compound  space group  method  formation energy per atom [eV per atom]
trigonal CaMg2N2  P-3m1, no. 164  r2SCAN+rVV10  -1.0
Ca5Sn3O  I4/mcm  HSE06  -1.1
tetragonal SnGeSi2  I-42d, no. 122  r2SCAN  0.1
orthorhombic Zr3SiO  Cmcm, no. 63  r2SCAN  -1.6
Ca2HoTaO6  P21/c  r2SCAN  -3.5
rhombohedral MgHfO3  R-3, no. 148  HSE06  -3.2
cubic Ti3Zn2O  P4132, no. 213  r2SCAN  -1.2
tetragonal CdZn3S4  I-42m, no. 121  HSE06+D3  -0.9
monoclinic BaSr(O2)2  C2/m, no. 12  r2SCAN  -2.1
trigonal SrRhTeO6  P312, no. 149  HSE06  -1.5
monoclinic BiSb3Te6  Pm, no. 6  r2SCAN+rVV10  -0.2
Y5Ru2O12  C2/m  r2SCAN  -3.0
half-Heusler ZrPtSn  -  r2SCAN+rVV10  -1.2
alpha-Hf2O(PO4)2  C2/m  r2SCAN  -3.1
monoclinic NaHf3S6  C2/m, no. 12  r2SCAN+rVV10  -1.8
Ba2Ta2O7  Cmcm  r2SCAN  -3.3